DFT results

Q: What does hybrid DFT (HSE06) give for the B(Ga)-Be(Ga) associate in wurtzite GaN (charge 0, spin 1/2, about Cs symmetry, nucleus: Ga with 4 N at 1.92 to 2.01 Å, 2.01 Å from the atom with the most spin, mean of 2 alike) (remark: the isotropic part lacks core polarization)?
A: The principal ⁶⁹Ga hyperfine value (smallest in size) is -87.3 MHz, the principal ⁶⁹Ga hyperfine value (middle in size) is -89.2 MHz and the principal ⁶⁹Ga hyperfine value (largest in size) is -92.6 MHz.